First-principles data

Formula; Symmetry; Theory; Remark; Mixing energy relative to SnSi₂Ge₃ and PbSi₂Ge₃ in the Cm structure [meV atom⁻¹]
SnPbSi₄Ge₆; P1, No. 1; PBE+SOC; doubtful: it includes the strain energy of another functional's geometry; 1.697